triclinic InLiSe3SiTe [P1] / HSE06 / calculated Eg: 2.9 eV
tetragonal Li4S5Zn3 [P-4m2] / HSE06 / calculated Eg: 3.6 eV
monoclinic Al2N4TiZn [Pc], start: r²SCAN / GW (G0W0@r²SCAN) / calculated Eg: 4.7 eV
CaNb2O4 [Cmcm] / r²SCAN / calculated Eg: 0.0 eV